Compound	Symmetry	Case	Functional	E − E(R3m order, 25% unlike pairs) [meV/atom]
ordered CdS<sub>0.5</sub>Te<sub>0.5</sub>	R3m	ordered, space group R3m, 50% unlike pairs	SevenNet-l3i5 (machine-learned potential)	1.243